optB86b-vdW on r²SCAN geometries gives an interstitial silver atom in Mo2N [#141] (remark: not checked against measurements; the host's order may not be its lowest; the perfect host can distort, which makes this less sure; a lower, rearranged form of the interstitial may be missing) a dissolution energy of Ag, referenced to bulk Ag of 5.48 eV. r²SCAN+rVV10 predicts that one Ne atom in a-SiCN:H with 21 at.% H (modeled as Si46N32C26H28) (lowest-energy solute site in one amorphous cell, centred 2.21 Å from the nearest atom of the solute-free host, minimum solute–host separation r(Ne–H) = 2.22 Å) (remark: not checked against measurements; the glass is a bond-switching model) has an incorporation energy relative to the isolated gas species (negative if bound) of -0.13 eV and a solution-energy zero-point correction ΔE_ZPE of 0.02 eV. PBEsol on r²SCAN geometries predicts that interstitial Ca in amorphous Si3N4 (total cell charge 0, mean over cells of the lowest-energy site) (remark: not checked against measurements; a learned potential made the glass; the guest binds to a flaw of the glass in some cells) has an E_sol (ref. bulk Ca) of -2.02 eV and a solution energy relative to an isolated Ca atom of -4.12 eV. r2SCAN predicts that an added tin atom in sp²-hybridized amorphous BN (defect charge +2, EF at mid-gap, mean over cells (lowest-energy site in each)) (remark: not checked against measurements; the glass is a bond-switching model; the glass settled further in some cells) has an E_sol (ref. bulk Sn) of 1.04 eV and a solution energy relative to an isolated Sn atom of -2.09 eV. PBEsol on r²SCAN geometries gives interstitial Cu in amorphous TeO2 (defect charge -1, EF at mid-gap, mean over cells (lowest-energy site in each)) (remark: not checked against measurements; a learned potential made the glass) an E_sol (ref. bulk Cu) of 0.96 eV and a solution energy relative to an isolated Cu atom of -3.11 eV. r2SCAN gives Zn on Si's site in Ti5Si3 [P63/mcm] (rich limits set by the pure elements or spontaneous vacancies, ignoring other compounds) (remark: not checked against measurements) a defect formation energy of dissolved Zn, Ti-rich chemical potentials, bulk Zn reference of -0.34 eV and a defect formation energy of dissolved Zn, Si-rich chemical potentials, bulk Zn reference of 1.83 eV. r2SCAN predicts that interstitial Sb in amorphous Si2N2O (defect charge +1, EF at mid-gap, mean over cells (lowest-energy site in each)) (remark: not checked against measurements; a learned potential made the glass; the guest binds to a flaw of the glass in some cells) has an E_sol (ref. bulk Sb) of 2.79 eV and a solution energy relative to an isolated Sb atom of 0.25 eV. r²SCAN+rVV10 on r²SCAN geometries predicts that rhodium interstitial in hydrogenated silicon nitride glass (SiN:H), 20 at.% hydrogen (defect charge +3, EF at mid-gap, mean over cells (lowest-energy site in each)) (remark: not checked against measurements; the glass is a bond-switching model; the glass settled further in some cells; the guest binds to a flaw of the glass in some cells) has an E_sol (ref. bulk Rh) of 6.35 eV and a solution energy relative to an isolated Rh atom of 0.56 eV. PBE0-D3(BJ) on r²SCAN+rVV10 geometries predicts that one CO molecule in phosphosilicate glass with one P to eight Si (modelled as Si32P4O74) (at one cell's lowest site, centred 3.05 Å from the nearest atom of the undisturbed glass, closest contact O to O 3.08 Å) (remark: not checked against measurements; the glass is a bond-switching model) has an incorporation energy relative to the isolated gas species (negative if bound) of -0.30 eV. PBEsol on r²SCAN geometries predicts that sodium on the silicon site in TaSi2 [#180] (rich limits from the elemental reference phases or the onset of spontaneous vacancy formation, neglecting secondary compound phases) (remark: not checked against measurements) has a defect formation energy of dissolved Na, Ta-rich chemical potentials, bulk Na reference of 2.52 eV and a defect formation energy of dissolved Na, Si-rich chemical potentials, bulk Na reference of 3.39 eV. r²SCAN on r²SCAN+rVV10 geometries gives one Xe atom in non-crystalline Si4O5N2 (lowest-energy solute site in one amorphous cell, centred 3.16 Å from the nearest atom of the solute-free host, minimum solute–host separation r(Xe–O) = 3.22 Å) (remark: not checked against measurements; a learned potential made the glass) an incorporation energy relative to the isolated gas species (negative if bound) of 0.22 eV. r2SCAN gives an interstitial cobalt atom in Nb [#229] (remark: not checked against measurements) a dissolution energy of Co, referenced to bulk Co of 2.06 eV.